DFT results

The recoil ejection of CuH from the surface of H-modified Cu(111) (1.5 H nm⁻² added to the bare surface) (kick along the outward normal to the group CuH as a whole with ligands that it shared with its neighbours, which has 9 Cu-Cu and 2 H-Cu bonds to the surface and whose Cu lies 0.96 Å below the highest atom, 0.66 nm² cell at 0 K) was studied in r2SCAN, where its ⟨d(Cu-Cu)⟩ to the surface before the kick equals 2.53 angstrom, its average H-Cu bond length to the surface before the kick equals 1.73 angstrom, its intragroup Cu-H bond length before the kick equals 1.74 angstrom, its initial net Bader charge of the group equals -0.20 e, its net atomic charge from Bader analysis of the Cu atom about to be kicked equals 0.07 e and its average Bader charge on the bonded Cu neighbours prior to recoil equals 0.01 e.